First-principles data

With r2SCAN+rVV10, we obtain for a vanadium dopant on a Ge site in orthorhombic GeSe (remark: this charge state isn't settled) a distance between V and its nearest neighbor Se in the -1 charge state of 2.55 Å and a distance of the V atom from the lattice site, charge -1 of 0.87 Å.